First-principles data

crystal & symmetry & case & method & remark & result \\
\hline
OH⁻ attack on the germanium model cluster GeH$_2$(GeH$_3$)-H in water with cleavage of the Ge–H bond & - & extra explicit H2O: 3, etchant: 1 mol/L, pathway: direct, no adduct & ωB97M-V/SMD//B3LYP-D4 & this method missed its lab check; rough, as its top isn't a saddle; ωB97M-V's barriers for Ge and SiGe are far above those from measured etch rates & in vacuo electronic energy contribution to the free energy of activation at 25 °C 81.8 kJ mol⁻¹; continuum solvation contribution to ΔG‡ at 25 °C -10.8 kJ mol⁻¹; ZPE correction to the activation free energy at 25 °C 1.9 kJ mol⁻¹; thermal enthalpy term in the activation free energy at 25 °C -0.4 kJ mol⁻¹; −TΔS‡ at 25 °C 51.8 kJ mol⁻¹ \\
gas-phase dissociation Ga(OMe)3⁻ → Ga(OMe)2 + OCH3⁻ & - & - & ωB97M-V//ωB97X-D3(BJ) & not checked against measurements & 0 K dissociation energy 2.91 eV \\
CH$_2$CHO* dissociation to CH$_2$CO* + H* at the (0001) surface of ruthenium & - & - & optB88-vdW//rev-vdW-DF2 & not checked against measurements & reaction energy relative to isolated adsorbed species, without coadsorbate interactions -0.25 eV \\
PhSH adsorbed on hydroxylated anatase TiO2(001), with 4.7 terminal OH per nm² & - & coverage 0.78 per nm², intact & r2SCAN+rVV10 & the real surface's reconstruction is left out & surface deformation energy 0.06 eV; adsorbate contribution to the deformation energy 0.03 eV; interaction energy between the distorted adsorbate and distorted surface -0.91 eV; ΔE$_c$,nl on adsorption (nonlocal dispersion term) -0.40 eV \\
InGaZnO$_4$ (indium gallium zinc oxide) & P2/m & pair made of a lithium atom occupying a zinc lattice site and a hafnium atom occupying an indium lattice site, no cation disorder, lowest-energy defect geometry at each charge & HSEsol & the pair may not be bound; not checked against measurements & relaxation volume (charge state +2, electron reservoir at the VBM) 3.0 Å3; V$_{rel}$ (q = +2, E$_F$ = CBM) 10.2 Å3 \\
amorphous In-Ga oxide (In:Ga = 3:1) & - & O atom (bonded to 3 In and 1 Ga; 3.70 Å from the defect) at an O vacancy holding two H (charge 0; as two H on metals; the missing O was bonded to 1 In and 2 Ga; nearest metals Ga at 1.8 Å, In at 2.2 Å, Ga at 2.5 Å, Ga at 2.9 Å and Ga at 3.5 Å) & HSE06 on r2SCAN geometries & such values missed their lab check; a learned potential made the glass & ¹⁷O QCC (C_Q) -2.64 MHz \\
gaseous Mn(CO)5 & - & name: pentacarbonylmanganese & B2GP-PLYP-D3(BJ)//ωB97X-D3(BJ) & this method's mean absolute error is over its lab check's limit & adiabatic ionisation potential (AIP) 8.49 eV \\
the reaction C2H2* + O* → CHC* + OH* on Mo(110) & - & - & RPBE//rev-vdW-DF2 & - & activation energy E$_a$ (reference: reactants adsorbed separately) 1.81 eV \\
amorphous oxide with a metal composition of In:Ga:Zn = 5:1:3 & - & O atom (neighbours Ga at 1.90 Å (which has 5 O), Zn at 2.16 Å (4 O), In at 2.16 Å (5 O), Zn at 2.17 Å (5 O); 2.49 Å from the defect) at an O vacancy (charge +2; the missing O was bonded to 3 In and 1 Ga; nearest metals In at 2.3 Å, In at 2.3 Å, Ga at 2.5 Å, In at 2.6 Å and In at 3.4 Å) & LAK with a full core hole on r2SCAN geometries & such values missed their lab check; a learned potential made the glass & O K-edge XAS onset shift vs. the same atom in the defect-free structure -0.12 eV; shift in the center of gravity of the O K-edge absorption relative to the same atom without the defect -0.38 eV \\
CH$_3$CH(CH$_2$)CH$_3$ ligand loss from Al(CH$_3$CH(CH$_2$)CH$_3$)Br* to give AlBr* and CH$_3$CH(CH$_2$)CH$_3$* on the Al-terminated γ-TiAl(110) surface & - & - & r2SCAN+rVV10//rev-vdW-DF2 & the same calculation in rev-vdW-DF2 missed its lab check; the slab's lower magnetic state isn't used & activation energy from the adsorbed reactant 0.42 eV \\
TaO(NH$_2$)$_3$⁻(g) → TaO(NH$_2$)$_2$(g) + NH$_2$⁻(g) & - & - & ωB97M-V//ωB97X-D3(BJ) & not checked against measurements; the ion is at best metastable; a dipole-bound anion wouldn't show in this basis & 0 K dissociation energy 3.48 eV \\
unsupported 8-cation-layer Hf$_{0.5}$Zr$_{0.5}$O$_2$ (112) slab cleaved from the tetragonal P42/nmc phase & - & indices defined for lattice constants 3.6, 3.6, 5.2 Å, hafnium and zirconium occupying alternate planes, double-sided adsorption with 3 H$_2$O per side in a 37 Å² cell & r2SCAN+rVV10 & this method missed its lab check; it may have no barrier to the lower form; only metastable & surface energy (mean of both faces, relative to the crystal and free H2O at 0 K) -0.2 J m⁻² \\